1. VPt2 on AlGaAs2(001): r²SCAN with HSE06 band edges (remark: this method failed its lab check) electron barrier 0.98 eV, hole barrier 0.76 eV
2. ZrN/β-Ga2O3(100): r²SCAN with HSE06 band edges (remark: this method failed its lab check) electron barrier 0.14 eV, hole barrier 4.04 eV
3. a-Ta0.9Hf0.1O2.45/GaN heterojunction: r²SCAN with hybrid band edges (remark: a learned potential made the glass; this method failed a lab check: barrier for electrons) electron barrier 1.343 eV
4. amorphous La0.6Mg0.4O1.3 on GaN: r²SCAN with hybrid band edges (remark: a learned potential made the glass; this method failed a lab check: barrier for electrons) electron barrier 1.521 eV
5. WSi2 on Si(111), with segregated Ca: r²SCAN with HSE06 band edges (remark: this method failed its lab check) electron barrier 0.37 eV, hole barrier 0.75 eV
6. Na(110) in contact with LaAlO3(10−10): r²SCAN+rVV10 with HSE06 band edges electron barrier 0.72 eV
7. P21/c Co2Al9(001) on P-4m2 InGaAs2(100) [zincblende (110)]: r²SCAN+rVV10 with HSE06 band edges (remark: this method failed a lab check: a barrier's change between two metals on one substrate) electron barrier 0.15 eV, hole barrier 0.41 eV
8. single-layer PtSe2 contacted by TaSe2: r²SCAN+rVV10 with HSE06 band edges (remark: this method failed a lab check: a barrier's change between two contacts, against spectra) electron barrier 1.26 eV, hole barrier 0.482 eV
9. S replacing Si at the interface between C49-TiSi2(010) and Si(001), impurity sheet density 1.69×10¹⁴ cm⁻²: HSE06 (remark: a nearly equal site gives another shift; an idealized interface; the same calculation in r2SCAN failed its lab check) electron barrier 0.50 eV, hole barrier 0.65 eV
10. NiAl(110) on CdF2(111) (fluorite structure): r²SCAN+rVV10 with HSE06 band edges electron barrier 0.18 eV
11. BeS(110) with an YSi(010) overlayer: r²SCAN+rVV10 with HSE06 band edges (remark: this method failed a lab check: a barrier's change between two metals on one substrate) electron barrier 0.76 eV, hole barrier 3.32 eV
12. Sc5Si3 on Si(110): r²SCAN with HSE06 band edges (remark: this method failed its lab check) electron barrier 0.21 eV, hole barrier 0.91 eV